First-principles data

With PBEsol, we obtain for In substituting for Hg (site 2 of 2) in CdHg4Te5 (space group Cm) (1 in 12) (remark: doubtful) an energy of substitution of 0.09 eV. With PBEsol, we obtain for BiAu3Ca4 (space group R-3m) a density of states within about 0.4 eV of the Fermi energy of 0.508 states/eV per atom, a Voigt–Reuss–Hill shear modulus of 19.72 GPa, a Young's modulus E in the Hill approximation of 52.02 GPa, an elastic stiffness constant C11 of 85.54 GPa, an elastic stiffness constant C12 of 39.95 GPa and an elastic stiffness constant C13 of 34.54 GPa. Calculations on the point defect Ga(Ge) (site 1 of 6) in Ge11Si (space group C2) (1/44 substitution) with HSE06 (remark: doubtful) yield an energy of substitution of 0.32 eV. With MACE-MPA-0 (machine-learned potential), we obtain for the point defect O(i)^{0} in Zn2SrBa (space group P4/mmm) (32-atom supercell, elemental reference states) an E_form of -3.90 eV. Calculations on Zn substituting for Ni (site 1 of 6) in Co5Pt3Ni6 (space group P3m1) (16.7% Zn) with r2SCAN yield a density of states within about 0.4 eV of the Fermi energy of 0.883 states/eV per atom, a spin polarization near the Fermi level of -64.38 %, a cell spin magnetic moment of 13.5 μ_B and a max. atomic spin moment ms of 2.033 μ_B. Calculations on the (0001) surface of hexagonal TbH3O3 (space group P63/m) (8.8 Å film) with r2SCAN yield a max. atomic spin moment ms of 5.948 μ_B. Calculations on the point defect P(Se) (site 2 of 3) in Pt5Se6Te4 (space group P-1) (1/12 substitution) with rev-vdW-DF2 yield a density of states within about 0.4 eV of the Fermi energy of 0.348 states/eV per atom. Calculations on C substituting for Ge in pyrite-type GeN2 (space group Pa-3) (1 in 16) with r²SCAN+D3(BJ) yield a calculated largest spacing between adjacent energy levels near the Fermi level of 1.631 eV and a calculated occupied-unoccupied gap of 0.816 eV. With SCAN+rVV10, we obtain for Cd substituting for Mg (next to 7 Ag, 4 Mg and 3 Pd) in Mg4Pd2Ag3 (space group P-3m1) (1 in 16) (remark: doubtful: it includes the strain energy of another functional's geometry) an energy of substitution of 0.46 eV. With HSE06, we obtain for the (11-20) face of Zr2MgN (space group R3m) (film 4.9 angstroms in thickness) an electron work function of 3.29 eV. Calculations on the point defect O(C) (site 2 of 2) in Y2C2Se (space group P-1) (1/12 substitution) with r2SCAN yield an energy of substitution of -2.90 eV. Calculations on the point defect B(i)^{0} in AlB7P6As2 (space group P3m1) (48-atom supercell, elemental reference states) with r2SCAN yield an E_form of 0.91 eV. Calculations on the point defect Ge(In) in InSc3Y2N6 (space group Pmmm) (1/4 substitution) with r2SCAN yield a unit cell dimension a of 3.299 angstrom, a unit-cell parameter b of 4.639 angstrom, a lattice constant c of 9.980 angstrom, an average distance from the dopant site to its 6 nearest neighbors of 2.299 angstrom and a volumetric strain based on volume per atom of -0.035 %. Calculations on GaCsC2O6 (space group P-1) with r2SCAN yield a volume per atom of 13.7 Å^3/atom. With PBEsol, we obtain for In2Sc2K3CsO8 (space group C2/m) an average electron effective mass of 0.35 m_0. With PBEsol, we obtain for the point defect Cd(Ag) in Al3AgAs2Te2 (space group P-4m2) (1/4 substitution) an energy of substitution of 0.51 eV. With r2SCAN, we obtain for a neutral In vacancy in InAu2Bi (space group Pmmn) (32-atom cell) a mean radial displacement of the defect's first coordination shell (positive outward) of 0.053 angstrom and a maximum host-atom displacement Δr_max of 0.126 angstrom. Measurements on undoped CuYO2 (phase not stated) find an optical gap of 3.5 eV. With HSE06, we obtain for the point defect Pb(Y) in delafossite CuYO2 (space group R-3m) (1/7 substitution) a calculated largest spacing between adjacent energy levels near the Fermi level of 3.297 eV, a calculated occupied-unoccupied gap of 0.736 eV, a cell spin magnetic moment of 1 μ_B and a max. atomic spin moment ms of 0.189 μ_B. Calculations on Cu2AgAlNi12 (space group P-1) with N12 (remark: doubtful: it includes the strain energy of another functional's geometry) yield a ΔHf of -0.04 eV per atom. Calculations on Nb substituting for Mo (site 2 of 4) in Mo4SSeTe6 (space group P1) (1 in 16) with r²SCAN+rVV10 yield an energy of substitution of -1.22 eV. Calculations on the (010) surface of Hf2ZrIn3 (space group Cmmm) (6.6 Å film) with r2SCAN yield a density of states within about 0.2 eV of the Fermi energy of 0.999 states/eV per atom. With r2SCAN, we obtain for the (010) face of AlNiPt2Co2 (space group C2/m) (film 3.7 angstroms in thickness) a mean distance to the closest neighbouring atom of 2.427 angstrom, a film thickness (nucleus to nucleus) of 2.055 angstrom and a minimum interatomic distance of 2.395 angstrom. With r2SCAN, we obtain for the point defect Al(Ti)^{0} in Al2Ru3Ti (space group P4/mmm) (24-atom supercell) a density of states within about 0.4 eV of the Fermi energy of 0.642 states/eV per atom. With WC, we obtain for the (111) surface of Mg2C (space group Fm-3m) (9.4 Å film) (remark: doubtful: it includes the strain energy of another functional's geometry) a γ_surf of 0.95 J m-2.